Computed values

crystal & space group & theory & result \\
\hline
Bi2InO4F & P2/m & hybrid DFT (HSE06) & calculated lowest direct bandgap 2.82 eV \\
CdAg4Pm (311) & F-43m & DFT (r2SCAN) & E_surf 1.07 J/m² \\